Computed values

HSE06 (relaxed in HSE06) predicts that N_O in a-InGaZnO4 (at an O site originally bonded to Ga at 1.89 Å, Zn at 2.02 Å, In at 2.18 Å) (remark: a learned potential made the glass; not checked against measurements, and a related check on crystals missed; one site in one model) has an effective correlation energy U_eff of 0.42 eV. HSE06 hybrid DFT predicts that H_i near the SiO2/4H-SiC interface, polar (0001) and (000-1) faces (7.0 Å into the 4H-SiC from interface 2, the C face, (000-1), of 4H-SiC against SiO2, bonded to 1 C + 1 Si at charge +1, bonded to 4 Si at charge -1) (remark: one site in one model; this method missed its lab check) has a U_eff (q = 0) of -1.39 eV. HISS gives N on O's site in amorphous In-Ga-Zn oxide (In:Ga:Zn = 3:1:2) (at an O site originally bonded to In at 2.08 Å, In at 2.16 Å, In at 2.20 Å, In at 2.28 Å) (remark: a learned potential made the glass; not checked against measurements, and a related check on crystals missed; a single hole may be bound too weakly; one site in one model) an effective correlation energy U_eff of 0.31 eV. DD-PBE0 gives a substitutional nitrogen impurity (N_O) in amorphous In-Ga-Zn-O of composition In:Ga:Zn = 1:1:2 (at an O site originally bonded to Ga at 1.84 Å, Ga at 1.88 Å, Zn at 1.97 Å) (remark: a learned potential made the glass; not checked against measurements, and a related check on crystals missed; a single hole may be bound too weakly; one site in one model; includes a lasting rearrangement of the glass) an effective correlation energy U_eff of -0.14 eV. r2SCAN meta-GGA predicts that N on O's site in amorphous In-Zn oxide (In:Zn = 5:1) (at an O site originally bonded to In at 2.09 Å, In at 2.14 Å, In at 2.19 Å) (remark: a learned potential made the glass; not checked against measurements, and a related check on crystals missed; a single hole may be bound too weakly; one site in one model) has an effective correlation energy U_eff of -0.08 eV. r2SCAN meta-GGA gives a vacant N site near the interface of Si3N4 on both polar faces of Al0.25Ga0.75N (4.0 Å into the amorphous Si3N4 from interface 2, the N face, (000-1), of Al0.25Ga0.75N against Si3N4, at a site bonded to 3 Si) (remark: one site in one model; the same calculation in HSE06 missed its lab check) a U_eff (q = +1) of 2.32 eV. r2SCAN meta-GGA predicts that self-trapped holes (a peroxide at charge +2) in amorphous In-Ga oxide (In:Ga = 1:5) (on atoms within a few Å of an O site at the top of the valence band, originally bonded to Ga at 1.84 Å, Ga at 1.89 Å, Ga at 1.95 Å) (remark: a learned potential made the glass; not checked against measurements, and a related check on crystals missed; a single hole may be bound too weakly; one site in one model) has an effective correlation energy U_eff of -0.33 eV. r2SCAN meta-GGA gives (O2)_i in amorphous In–Ga–Zn–O (In:Ga:Zn = 1:3:6) (at a site beside a void where it rests at charge 0 as a triplet O2 molecule, with O bonded to no metal, and O bonded to no metal) (remark: a learned potential made the glass; not checked against measurements, and a related check on crystals missed; one site in one model) an effective correlation energy U_eff of -0.22 eV. r2SCAN meta-GGA gives N on O's site in amorphous In-Ga-Zn oxide (In:Ga:Zn = 2:1:2) (at an O site originally bonded to Ga at 1.94 Å, Zn at 1.98 Å, Zn at 1.99 Å, In at 2.22 Å) (remark: a learned potential made the glass; not checked against measurements, and a related check on crystals missed; a single hole may be bound too weakly; one site in one model; includes a lasting rearrangement of the glass) an effective correlation energy U_eff of -0.11 eV. DD-PBE0 gives oxygen interstitial (O_i) in a-In-Ga-Zn-O with In:Ga:Zn = 2:3:1 (at a site where it rests at charge 0 as a peroxide ion, with O bonded to Ga at 1.89 Å, In at 2.37 Å, and O bonded to Ga at 1.94 Å, In at 2.20 Å) (remark: a learned potential made the glass; not checked against measurements, and a related check on crystals missed; a single hole may be bound too weakly; one site in one model) an effective correlation energy U_eff of -0.80 eV. TASK predicts that an N vacancy near the interface of pseudomorphic Al0.25Ga0.75N on GaN(0001) (6.0 Å into the Al0.25Ga0.75N from interface 1, the Ga face, (0001), of GaN against Al0.25Ga0.75N, at a site bonded to 1 Al + 3 Ga) (remark: one site in one model; the same calculation in HSE06 missed its lab check) has a U_eff (q = +2) of -0.34 eV, a U_eff (q = +1) of 2.86 eV and a U_eff (q = 0) of 0.17 eV. HISS predicts that oxygen vacancy near the SiO2/GaN(1-100) interface (1.4 Å into the amorphous SiO2 from interface 2, at a site bonded to 2 Si) (remark: one site in one model; the same calculation in HSE06 missed its lab check) has a U_eff (q = +1) of -0.62 eV. HISS gives a single O2 molecule in an interstitial position in amorphous Ga2O3 (at a site beside a void where it rests at charge 0 as a triplet O2 molecule, with O bonded to no metal, and O bonded to no metal) (remark: a learned potential made the glass; not checked against measurements, and a related check on crystals missed; one site in one model) an effective correlation energy U_eff of -1.44 eV. DD-PBE0 gives a substitutional nitrogen impurity (N_O) in amorphous In-Ga-Zn-O of composition In:Ga:Zn = 1:3:2 (at an O site originally bonded to Ga at 1.84 Å, Ga at 1.85 Å, Zn at 1.99 Å) (remark: a learned potential made the glass; not checked against measurements, and a related check on crystals missed; a single hole may be bound too weakly; one site in one model) an effective correlation energy U_eff of 0.34 eV. HSE06 hybrid DFT gives a Si dangling bond (backed by two N and one O) near the interface of Si4O5N2 on Si(001) (1.9 Å into the amorphous Si4O5N2 from interface 1) (remark: one site in one model; this method missed its lab check) a U_eff (q = 0) of 0.47 eV. r2SCAN meta-GGA gives interstitial hydrogen near the interface between SiO2 and Si(110) (0.0 Å into the Si from interface 2, bonded to 1 O at charge +1, bonded to 1 Si at charge -1) (remark: one site in one model; a charge may be bound only by the small cell; its depth differs with its charge; the same calculation in HSE06 missed its lab check) a U_eff (q = 0) of -0.36 eV. HSE06 hybrid DFT gives amorphous indium zinc oxide (1:3 In:Zn) with one O replaced by N (at an O site originally bonded to Zn at 1.93 Å, Zn at 2.02 Å, Zn at 2.03 Å, In at 2.11 Å) (remark: a learned potential made the glass; not checked against measurements, and a related check on crystals missed; a single hole may be bound too weakly; one site in one model) an effective correlation energy U_eff of -0.14 eV. HSE06 hybrid DFT gives STHs (O-O peroxide defect, q = +2) in a-Ga-Zn-O (Ga/Zn = 1/1) (on atoms within a few Å of an O site at the top of the valence band, originally bonded to Zn at 1.86 Å, Ga at 1.97 Å, Zn at 2.01 Å, Zn at 2.01 Å) (remark: a learned potential made the glass; not checked against measurements, and a related check on crystals missed; a single hole may be bound too weakly; one site in one model) an effective correlation energy U_eff of -0.59 eV. HSE06 (relaxed in HSE06) predicts that N on O's site in amorphous In-Ga oxide (In:Ga = 3:1) (at an O site originally bonded to Ga at 1.97 Å, In at 2.12 Å, In at 2.19 Å, In at 2.32 Å) (remark: a learned potential made the glass; not checked against measurements, and a related check on crystals missed; one site in one model) has an effective correlation energy U_eff of 0.04 eV. r2SCAN meta-GGA predicts that interstitial O2 in amorphous In-Zn-O (In:Zn = 1:5) (at a site beside a void where it rests at charge 0 as a triplet O2 molecule, with O bonded to no metal, and O bonded to Zn at 2.34 Å) (remark: a learned potential made the glass; not checked against measurements, and a related check on crystals missed; one site in one model; includes a lasting rearrangement of the glass) has an effective correlation energy U_eff of 1.37 eV. HSE06 hybrid DFT predicts that a substitutional nitrogen impurity (N_O) in amorphous In-Ga-Zn-O of composition In:Ga:Zn = 4:1:1 (mean over 3 sites with 4 In around the replaced O) (remark: a learned potential made the glass; not checked against measurements, and a related check on crystals missed; a single hole may be bound too weakly) has an effective correlation energy U_eff of -0.10 eV. HSE06 (relaxed in HSE06) predicts that oxygen interstitial (O_i) in a-In-Ga-Zn-O with In:Ga:Zn = 4:2:3 (mean over sites) (remark: a learned potential made the glass; not checked against measurements, and a related check on crystals missed) has an effective correlation energy U_eff of -0.91 eV. r2SCAN meta-GGA predicts that O vacancy near the amorphous SiO2/amorphous InGaZnO4 interface (model 2) (0.4 Å into the amorphous SiO2 from interface 1, at a site bonded to 2 In + 1 Si) (remark: one site in one model; includes a wider rearrangement of the stack; the same calculation in HSE06 missed its lab check) has a U_eff (q = +1) of -0.22 eV. r2SCAN meta-GGA gives an O vacancy near the interface of SiO2 on Si-strained Si0.5Ge0.5(001) (4.5 Å into the amorphous SiO2 from interface 2, at a site bonded to 2 Si) (remark: one site in one model; not converged with the cell's size; the same calculation in HSE06 missed its lab check) a U_eff (q = +1) of -1.84 eV. HSE06 hybrid DFT gives an H interstitial near the Al2O3/GaN(0001) interface (3.7 Å into the amorphous Al2O3 from interface 1, the Ga face, (0001), of GaN against Al2O3, bonded to 1 O at charge +1, bonded to 2 Al at charge -1) (remark: one site in one model; its depth differs with its charge; this method missed its lab check) a U_eff (q = 0) of -3.62 eV. HSE06 hybrid DFT gives a substitutional nitrogen impurity (N_O) in amorphous In-Ga-Zn-O of composition In:Ga:Zn = 10:1:1 (at an O site originally bonded to Ga at 1.84 Å, In at 2.04 Å, In at 2.14 Å) (remark: a learned potential made the glass; not checked against measurements, and a related check on crystals missed; a single hole may be bound too weakly; one site in one model) an effective correlation energy U_eff of -0.16 eV. r2SCAN+rVV10 gives an S vacancy near the interface of amorphous HfO2 on monolayer WS2 (1.5 Å into the monolayer WS2 from interface 1, at a site bonded to 3 W) (remark: one site in one model; the same calculation in HSE06 missed its lab check) a U_eff (q = -1) of 0.58 eV and a U_eff (q = -2) of 0.55 eV. HSE06 hybrid DFT predicts that an O vacancy near the interface in HfO2/SiO2/Si(001) (2.2 Å into the amorphous SiO2 from interface 1, the upper (001) face of Si against SiO2, at a site bonded to 2 Si) (remark: one site in one model; not converged with the cell's size; this method missed its lab check) has a U_eff (q = +1) of -0.08 eV. r2SCAN meta-GGA gives oxygen interstitial close to the amorphous Al2O3/amorphous InGaZnO4 interface (1.5 Å into the amorphous InGaZnO4 from interface 1, bonded to 1 O at charge +2, bonded to 1 Al + 1 Ga at charge -2) (remark: one site in one model; includes a wider rearrangement of the stack; not converged with the cell's size; its depth differs with its charge; the same calculation in HSE06 missed its lab check) a U_eff (q = 0) of 0.45 eV. HISS gives hydrogen interstitial close to the amorphous Al2O3/amorphous SiO2 interface (3.6 Å into the amorphous SiO2 from interface 2, bonded to 1 O at charge +1, bonded to 1 Si at charge -1) (remark: one site in one model; a lower state of another sort isn't counted; the same calculation in HSE06 missed its lab check) a U_eff (q = 0) of -1.58 eV. r2SCAN meta-GGA gives oxygen interstitial close to the amorphous HfO2/amorphous SiO2 interface (1.8 Å into the amorphous HfO2 from interface 2, bonded to 4 Hf at charge +2, bonded to 2 Hf + 1 Si at charge -2) (remark: one site in one model; includes a wider rearrangement of the stack; the defect moves or rebonds away from this site; not converged with the cell's size; the same calculation in HSE06 missed its lab check) a U_eff (q = +1) of -0.41 eV and a U_eff (q = 0) of 0.84 eV. HSE06 (relaxed in HSE06) gives interstitial O2 in amorphous In-Zn-O (In:Zn = 1:1) (at a site beside a void where it rests at charge 0 as a triplet O2 molecule, with O bonded to Zn at 2.39 Å, and O bonded to Zn at 2.46 Å) (remark: a learned potential made the glass; not checked against measurements, and a related check on crystals missed; one site in one model; includes a lasting rearrangement of the glass) an effective correlation energy U_eff of 0.29 eV.